Q: What does BLYP give for a CaRhSb2(100) slab in #129 (10.8 Å thick layer) (remark: doubtful)?
A: The DOS within ~0.2 eV of EF is 0.555 states/eV per atom.

Task: estimate the DFT (PBEsol) result for a (110) thin film of W5As4 (~14 Å thick, outermost As replaced by Bi).
Answer: DOS within ~0.2 eV of EF 0.562 states/eV per atom

Task: estimate the HSE12s result for a RuCoGa2(110) slab in #225 (6.2 Å thick layer).
Answer: DOS within ~0.2 eV of EF 0.340 states/eV per atom, spin polarization around the Fermi energy -1.04 % and maximum local spin moment 1.934 μB

Task: estimate the HSE06 hybrid DFT result for MgLaGa2Al in #119.
Answer: DOS within ~0.2 eV of EF 0.403 states/eV per atom